Calculated properties

At the DFT-r2SCAN level, a pair made of Ge at the Si position and O at the C position in 4H-carborundum [P63mc] (4H, q = +2, C site (4 × Si at 1.88–1.90 Å) + Si site (4 × C at 1.89–1.90 Å)) (remark: such values missed their lab check) shows an initial-state chemical shift of the C 1s binding energy with respect to the defect-free host, averaged over 3 atoms located 2.4 Å from the center of the defect of 1.24 eV, an initial-state chemical shift of the Si 2p binding energy with respect to the defect-free host, averaged over 3 atoms located 2.5 Å from the center of the defect of 1.76 eV, an initial-state chemical shift of the C 1s binding energy with respect to the defect-free host, averaged over 4 atoms located 3.2 Å from the center of the defect of 0.97 eV, an initial-state chemical shift of the C 1s binding energy with respect to the defect-free host, averaged over 3 atoms located 3.9 Å from the center of the defect of 0.87 eV and an initial-state chemical shift of the Si 2p binding energy with respect to the defect-free host, averaged over 3 atoms located 3.9 Å from the center of the defect of 0.72 eV.